Simulation summary

hydroxylated monoclinic HfO2(-111), with 2.3 terminal OH, 2.3 bridging OH and 2.3 H2O per nm², surface Hf atom (bonded to 6 O, and to 2 F of the adsorbate; 1.6 Å below the adsorbate-free surface's top heavy atom) beside reacted F2 (split into 2 × F (on Hf)), coverage 0.76 per nm²
functional: r2SCAN ΔSCF on r2SCAN+rVV10 geometries
remark: its lab check passed, but had no case like this; its calibration, in a metal, may not carry over; other products may be lower; less sure for a transition metal in a compound
Hf 4f7/2 core-level binding energy (CLBE, from the surface's pre-adsorption vacuum level, aligned to one measured peak): 21.13 eV